At the B3LYP-D4/C-PCM level, the intermediate in the aqueous cleavage of the Si-Cl bond of Si(OSiH3)(OH)2-Cl (a cluster model of SiO2 with leftover Cl) by HF2⁻ (3 further explicit waters, etchant at 1 mol/L, associative path; at this point: adduct) shows a Si-Cl bond distance (bond to the leaving group) of 2.378 Å, a Si–F bond distance (new bond) of 1.725 Å and an angle between the newly bound group and the leaving group at the reaction center of 179 deg.
According to HSE06 hybrid DFT, Ti_Si in 4H-silicon carbide (space group P6_3mc) (4H polytype, charge -1, spin 1/2, on the quasi-cubic site of Si, about C1 symmetry, nucleus: Ti with 4 C at 2.02 to 2.12 Å, part of the defect and with the most spin) (remark: not checked against measurements; not fully relaxed; sensitive to the k-mesh) has a CQ(⁴⁷Ti) of 32.1 MHz and an asymmetry of the EFG tensor of 0.68.
At the r2SCAN-D4//ωB97X-D3(BJ) level, the gas-phase dissociative ionization e⁻ + MoBr2(CO) → MoBr(CO) + Br⁺ + 2 e⁻ (remark: not checked against measurements) shows a thermochemical threshold Eth(0 K) of 14.87 eV.
According to RPBE//rev-vdW-DF2, F–H bond scission in adsorbed HF on Mo(110) with a F precoverage of 7.1 × 10^14 cm⁻² (periodic surface cell of 1.12 square nanometres) has a transition-state energy relative to that on the clean surface, both referenced to the gas phase of 0.59 eV.
According to HSE06 on r2SCAN geometries, an O atom (bonded to 2 Ga and 1 Zn at 1.81 to 1.97 Å) in low-density amorphous InGaZnO4 (5.24 g/cm³) (quenched structure 8, no defects) (remark: such values missed their lab check; a learned potential made the glass; the sign means little, as η is near 1) has a ¹⁷O QCC (C_Q) of 4.51 MHz.
According to r2SCAN+rVV10, AlN (wurtzite), Mg content 16.7% and Si content 16.7% of cation sites ((0001) growth plane, -2% biaxial strain, disorder represented by a single quasi-random Al32Mg8Si8N48 supercell) has an effective coordination number of Al of 3.9, an average bond distance of Al to its bonded neighbors of 1.866 Å, an effective coordination number of Mg of 3.9, an average bond distance of Mg to its bonded neighbors of 2.004 Å, an effective coordination number of Si of 3.9 and an average bond distance of Si to its bonded neighbors of 1.756 Å.
At the r2SCAN-D4//ωB97X-D3(BJ) level, e + H2CN → H + HCN+ + 2e (dissociative ionization, gas phase) (parent molecule: methaniminyl radical) (remark: not checked against measurements) shows a thermochemical threshold Eth(0 K) of 14.75 eV.
According to HSE06 hybrid DFT, interstitial H atom in the vicinity of the a-HfO2/a-InGaZn4O7 interface (d = 1.1 Å into a-HfO2 from interface 1, configuration 1 O at q = +1 and 1 Hf + 1 Zn at q = -1, EF − EV(a-InGaZn4O7) = 0, H2-molecule chemical potential) (remark: one site in one model; its depth differs with its charge; not checked against measurements) has a formation energy of the -1 charge state of 3.57 eV.
According to PBEsol + transition-state theory with r2SCAN vibrations, V_Ni in nickel disilicide (NiSi2) (space group Fm-3m) (remark: the same calculation in r2SCAN missed its lab check on diffusion in compounds) has a log₁₀ of the defect's own diffusivity (cm²/s, not multiplied by defect concentration) at 300 °C of -19.6.
At the r2SCAN+rVV10 level, the reaction C-H* + RuO4 → C-(RuO4·H)* at a full inhibitor layer of HCOOH (bound by HCOOH + OH* → CHO2* + H2O; 1.4 per nm²) on methylated a-SiO2 representing SiOCH, with surface densities of 2.8 nm⁻² for Si-CH3 and 1.4 nm⁻² for OH (1.45 nm² periodic slab model) (remark: one patch of a glass that a learned potential made; the slab may have a lower form) shows a q_Bader of the reacting C atom at the transition state of -0.84 e and a q_Bader of the reacting H atom at the transition state of 0.45 e.
At the transition-state theory with Eckart tunneling on ωB97M-V//ωB97X-D3(BJ) level, the gas-phase conversion of TiBr4 to Ti(SiH3)Br3 via silylation by SiH4 with release of HBr (remark: not checked against measurements) shows a base-10 logarithm of the high-pressure-limit probability of reaction per collision at 100 °C of -29.7, a base-10 logarithm of the high-pressure-limit probability of reaction per collision at 200 °C of -24.0, a base-10 logarithm of the high-pressure-limit probability of reaction per collision at 300 °C of -20.2 and a base-10 logarithm of the high-pressure-limit probability of reaction per collision at 400 °C of -17.6.
According to RPBE//r2SCAN+rVV10, the etch step (*Ge)(*Si)(*SiF)SiF + HF(g) → (*Ge)(*Si)SiF2 + *SiHF (HF breaking the Si-Si dimer bond; Ge in place of one of the site's Si neighbours) on Si(100)-(2×1), with one F on each dimer atom (1.18 nm² cell) (remark: not checked against measurements) has a reactant adsorption energy before reaction (negative means binding) of 0.00 eV and a reaction energy relative to the separated reactants of -0.91 eV.